We ran r2SCAN on YRu₂Si₂ (I4/mmm) and found that its N(E) within ~0.2 eV of EF is 0.450 states/eV per atom. We ran RPBE+D3 on InAlPSb (R3m) (+4.5% isotropic strain within the (0001) plane) (remark: doubtful) and found that its N(E) within ~0.2 eV of EF is 0.056 states/eV per atom. When NiIrCl₆ (C2) is calculated with rev-vdW-DF2, the N(E) within ~0.2 eV of EF is 0.635 states/eV per atom, the degree of spin polarisation around EF is 83.49 % and the maximum local spin moment is 1.048 Bohr magnetons. When NbW (Cmmm) is calculated with PBE, the N(E) within ~0.2 eV of EF is 0.663 states/eV per atom and the mean Fermi velocity ⟨vF⟩ is 7.106 10⁵ m/s. When hcp metallic silver (+2.4% isotropic strain within the (10-10) plane) is calculated with LDA, the N(E) within ~0.2 eV of EF is 0.284 states/eV per atom, the mean Fermi velocity ⟨vF⟩ is 13.27 10⁵ m/s and the average in-plane stress (σxx + σyy)/2 (tensile > 0) is 3.478 GPa. We ran PBEsol on Cu₂CoSn (Fm-3m) and found that its N(E) within ~0.2 eV of EF is 0.788 states/eV per atom, its mean Fermi velocity ⟨vF⟩ is 3.858 10⁵ m/s, its degree of spin polarisation around EF is -41.73 % and its maximum local spin moment is 0.785 Bohr magnetons. We ran revPBE on NbAg (P4/nmm) (+1% biaxial strain in the (001) plane) and found that its N(E) within ~0.2 eV of EF is 0.780 states/eV per atom and its mean Fermi velocity ⟨vF⟩ is 3.990 10⁵ m/s. When TlInAsBr (Fmmm) is calculated with SCAN, the N(E) within ~0.2 eV of EF is 0.107 states/eV per atom. We ran r2SCAN on TaInSe₂ (P-6m2) and found that its N(E) within ~0.2 eV of EF is 0.406 states/eV per atom and its mean Fermi velocity ⟨vF⟩ is 4.615 10⁵ m/s. We ran r2SCAN on FePt2Ni (P4/mmm) and found that its N(E) within ~0.2 eV of EF is 0.573 states/eV per atom, its mean Fermi velocity ⟨vF⟩ is 4.349 10⁵ m/s, its degree of spin polarisation around EF is -53.68 % and its maximum local spin moment is 3.446 Bohr magnetons. When TaWS2Se2 (P-6m2) (+3% biaxial strain in the (0001) plane) is calculated with r2SCAN+rVV10, the N(E) within ~0.2 eV of EF is 0.431 states/eV per atom. When TiCoNi₂Al₂ (Amm2) (-0.8% uniaxial deformation along [010]) is calculated with LDA, the N(E) within ~0.2 eV of EF is 0.607 states/eV per atom. We ran LDA on Zr₆TiTe₂ (P-62m) and found that its N(E) within ~0.2 eV of EF is 0.779 states/eV per atom. We ran PBE on ordered Hf₀.₅Ti₀.₅Ge (Pmma) (+3% biaxial (001) strain at constant perpendicular cell length) and found that its N(E) within ~0.2 eV of EF is 0.518 states/eV per atom. We ran r2SCAN on a two-dimensional crystal of HfVSe₂Te₂ and found that its N(E) within ~0.2 eV of EF is 0.345 states/eV per atom, its degree of spin polarisation around EF is 57.11 % and its maximum local spin moment is 1.710 Bohr magnetons. When Li₂TiMoO₆ (P4/mmm) is calculated with PBEsol (remark: doubtful), the N(E) within ~0.2 eV of EF is 0.069 states/eV per atom. When HfSc (Cmmm) is calculated with PBE+rVV10L, the N(E) within ~0.2 eV of EF is 1.952 states/eV per atom. We ran PBEsol on Ti₃Cu (Pm-3n) (keeping the Ti₃Au lattice) (remark: doubtful: the average over energy may be far from the value at the Fermi level itself, and can even change the other way) and found that its N(E) within ~0.2 eV of EF is 1.349 states/eV per atom. When Mn₂Co₃Ni₃ (P-4m2) (+2% uniaxial deformation along [001]) is calculated with TPSS, the N(E) within ~0.2 eV of EF is 1.320 states/eV per atom, the degree of spin polarisation around EF is -0.94 % and the maximum local spin moment is 3.028 Bohr magnetons. When AuCuSn₂ (P-3m1) is calculated with r2SCAN+SOC, the N(E) within ~0.2 eV of EF is 0.303 states/eV per atom and the mean Fermi velocity ⟨vF⟩ is 11.64 10⁵ m/s. We ran r2SCAN on RuZr₂NbN₄ (Cmmm) and found that its N(E) within ~0.2 eV of EF is 0.689 states/eV per atom. We ran PBE on Sc₂TaBiN₄ (P-6m2) (-3% uniaxial deformation along [1-100]) and found that its N(E) within ~0.2 eV of EF is 0.276 states/eV per atom, its strain energy per atom is 11.52 meV per atom and its tension-positive uniaxial stress is -10.11 GPa. We ran PBE on ordered GaTe₀.₅S₀.₅ (P4/mmm) (under 1 GPa pressure) and found that its N(E) within ~0.2 eV of EF is 0.314 states/eV per atom and its mean Fermi velocity ⟨vF⟩ is 9.456 10⁵ m/s. We ran LDA on AgGeF₆ (P-1) (remark: doubtful) and found that its N(E) within ~0.2 eV of EF is 1.050 states/eV per atom, its G_VRH is 11.02 GPa, its Hill Young's modulus EH is 31.06 GPa, its νH is 0.409, its polycrystalline P-wave velocity is 3.698 km s⁻¹ and its transverse wave speed cT in a polycrystalline solid is 1.451 km s⁻¹. We ran RPBE on NiAs-type PtSn (P6₃/mmc) and found that its N(E) within ~0.2 eV of EF is 0.402 states/eV per atom and its mean Fermi velocity ⟨vF⟩ is 9.080 10⁵ m/s. When TiMoCoAl (Pmmm) (-3% isotropic strain within the (010) plane) is calculated with r2SCAN+rVV10, the N(E) within ~0.2 eV of EF is 1.011 states/eV per atom, the mean Fermi velocity ⟨vF⟩ is 3.087 10⁵ m/s, the strain energy per atom is 26.47 meV per atom and the average in-plane stress (σxx + σyy)/2 (tensile > 0) is -10.36 GPa. When TiRuCoNi (F-43m) is calculated with PBE+rVV10L, the N(E) within ~0.2 eV of EF is 0.844 states/eV per atom, the mean Fermi velocity ⟨vF⟩ is 1.550 10⁵ m/s, the degree of spin polarisation around EF is -63.28 % and the maximum local spin moment is 1.808 Bohr magnetons. When Pb₂BiNbO₆ (P4/mmm) is calculated with revTPSS, the N(E) within ~0.2 eV of EF is 0.201 states/eV per atom. We ran PBE on MgZrRuIn (P4mm) (-1.5% uniaxial strain along [110]) and found that its N(E) within ~0.2 eV of EF is 0.529 states/eV per atom and its mean Fermi velocity ⟨vF⟩ is 4.144 10⁵ m/s. We ran PBEsol on MnFe₂Ni₃ (Pmmm) and found that its N(E) within ~0.2 eV of EF is 1.069 states/eV per atom, its degree of spin polarisation around EF is 29.67 % and its maximum local spin moment is 2.417 Bohr magnetons. When CrMoCN (P-6m2) (under 8 GPa pressure) is calculated with PBE, the N(E) within ~0.2 eV of EF is 0.360 states/eV per atom. We ran PBEsol on B2 ruthenium monoaluminide (Pm-3m) (+1.5% biaxial (111) strain at constant perpendicular cell length) and found that its N(E) within ~0.2 eV of EF is 0.812 states/eV per atom, its mean Fermi velocity ⟨vF⟩ is 5.465 10⁵ m/s, its strain energy per atom is 9.185 meV per atom and its average in-plane stress (σxx + σyy)/2 (tensile > 0) is 7.371 GPa.